First-principles data

RPBE//rev-vdW-DF2 gives the elementary step CH3CH(CH3)OH* → CH3CH(CH2)OH* + H* on CH3-covered Ru(0001) with 5.9 preadsorbed CH3 per nm² (1.02 nm² surface supercell) (remark: any barrier to entering the layer is left out) an E_TS relative to the gas-phase reactant of 1.53 eV. rev-vdW-DF2 predicts that the reaction Si3H8* → SiH3SiH2* + SiH3* on Si-terminated PtSi(011) (axes b < a < c) precovered with 3.8 CH3 per nm² (1.58 nm² surface supercell) has a length of the breaking Si-Si bond at the TS of 2.57 Å, a magnitude of the imaginary frequency at the transition state in the rigid-slab approximation of 131 cm⁻¹, a net atomic Bader charges summed over the adsorbate in the transition state of -0.02 e and a ZPVE correction to the forward barrier height of -0.04 eV. HSE06 predicts that an O vacancy plus N close to the interface between amorphous SiO2 and β-phase Ga2O3(-201) (1.0 Å from interface 1 on the β-Ga2O3 side) (remark: one site in one model; not checked against measurements) has a binding energy with respect to atomic N (positive = exothermic binding), q = 0 → 0 of 5.86 eV, a binding energy (positive if bound) relative to a free N atom (Fermi level at mid-gap of β-Ga2O3) of 3.16 eV and a binding energy (positive if bound) relative to a free N atom (Fermi level at the CBM of β-Ga2O3) of 8.40 eV. r2SCAN+rVV10 gives the reaction O-WCl4* + H2S → O-WCl3(SH)* + HCl (co-reactant's ligand exchange; following O-H* + WCl5 → O-WCl4* + HCl; the grafted W is bonded to one O and one OH of the surface) on α-cristobalite SiO2(101) with 4.9 Q3 silanols (single Si-OH) per nm² (surface cell area 1.63 nm²) a zero-point vibrational energy (ZPVE) correction to the adsorption energy of the reactant before it reacts of 0.08 eV and a ΔZPE of reaction (separated reactants → separated products) of -0.02 eV. HSE06 gives the In_{Ga}–Mg_{Ga} pair in wurtzite gallium mononitride (charge 0, spin 1/2, about C1 symmetry, nucleus: N with 3 Ga at 1.91 Å and 1 Mg at 2.05 Å, with the most spin) (remark: may not be the lowest state of this charge; the cell is far too small for this state; sensitive to the k-mesh) a ¹⁴N isotropic hyperfine coupling constant of 2.69 MHz, a ¹⁴N anisotropic hyperfine constant b (A∥ = a + 2b) of 4.06 MHz, a ¹⁴N NQCC of -1.35 MHz, a quadrupole asymmetry parameter of 0.03, a net unpaired spin inside the atomic Voronoi polyhedron of 0.077 electrons and a net s-electron spin within the atom's projector augmented-wave sphere of 0.002 electrons. DD-PBE0 on HSE06 geometries predicts that the P_{Ge}–V_{Ge} pair in diamond-cubic germanium (at the measured lattice, charge -2, spin 1/2, about Cs symmetry, nucleus: P with 3 Ge at 2.38 Å, part of the defect, 3.62 Å from the atom with the most spin) (remark: probably depends on the cell's size; sensitive to the k-mesh) has a net unpaired spin inside the atomic Voronoi polyhedron of 0.006 electrons. r2SCAN+rVV10//rev-vdW-DF2 predicts that the reaction Ru(chd)(CO)3* → Ru(CO)3* + chd* on Al-terminated RuAl(100) precovered with 1.9 CH3CH(CH2)CH3 per nm² (1.61 nm² cell, chd: 1,3-cyclohexadiene) (remark: the same calculation in rev-vdW-DF2 missed its lab check on clean surfaces' barriers; a lower path may have been missed; DFT didn't follow the whole path) has an energy barrier for the surface reaction from the adsorbed initial state of 0.73 eV. r2SCAN on r2SCAN+rVV10 geometries gives a slab model of the tetragonal ZrO2 (001) surface (P42/nmc, free-standing, 6 cation layers) (indexed with a = 3.6 Å, b = 3.6 Å, c = 5.2 Å, coverage of 2 HF per 26 Å² on each surface) (remark: not checked against measurements; the bare film is only metastable; it may have no barrier to the lower form; only metastable) an adsorption energy per HF relative to the bare film (negative if favorable) of -1.617 eV. PBEsol gives the band of the antisymmetric C-H stretch of CH3 bonded to Si (6 modes per cell) at the reacting site after the step N-H* + SiMe3(NMe2) → N-SiMe3* + HNMe2 on amorphous Si3N4 with 4.3 NH2/nm² and 4.3 NH/nm² (1.2 nm² supercell) (remark: such values missed their lab check in r2SCAN+rVV10; one small patch, and a learned potential made the glass; the product may have lower forms) an intensity-weighted band centre (harmonic) of 3025 cm⁻¹. LDA + Kubo-Greenwood on PBEsol geometries predicts that site-exchange disorder in LaAl2 (Fd-3m) (S_LRO = 0.01, versus 1 for the ordered crystal and 0 for random site occupancy, static ions, orientational average) (remark: not checked against measurements; the lattice partly rebuilt itself on relaxing; a cell changed shape, which a film might not allow; not fully relaxed) has a ρ_0 of 150 μΩ cm. HSE06 ΔSCF on r2SCAN geometries predicts that a Ga atom (with a share of the trapped electrons; neighbours O at 1.89, 1.91 and 1.94 Å; nearest metal Zn at 2.56 Å; 1.51 Å from the defect) at an O vacancy with one H 2.1 Å away (charge -1; as H on metal; the missing O was bonded to 1 Ga and 2 Zn; the metals nearest to the vacant site are Ga at 1.5 Å, Zn at 1.6 Å, Zn at 1.9 Å, Ga at 3.3 Å and Zn at 3.4 Å) in amorphous In-Ga-Zn-O (In:Ga:Zn = 1:1:4) (remark: not checked against measurements; a learned potential made the glass; it may ionize in a larger cell; metals trap two of the electrons, and in HSE06 such forms are almost never as stable as charge +1; without the cell's charged background, about 0.2 eV higher per unit of positive charge) has a Ga 2p BE shift vs. mean Ga BE of the defect-free film of -0.31 eV. r2SCAN gives an In atom (bonded to 6 O; 3.22 Å from the defect) at interstitial H (charge +1; as a hydroxyl; nearest metals Zn at 2.5 Å, Zn at 2.6 Å, In at 2.8 Å, In at 2.8 Å and In at 3.2 Å) in amorphous In-Ga-Zn-O (In:Ga:Zn = 2:1:2) (remark: such values missed their lab check, which had only other elements; a learned potential made the glass; includes a lasting rearrangement of the glass; the sign means little, as η is near 1) a nuclear quadrupole interaction constant C_Q(¹¹⁵In) of -270 MHz and a η (EFG) of 0.91.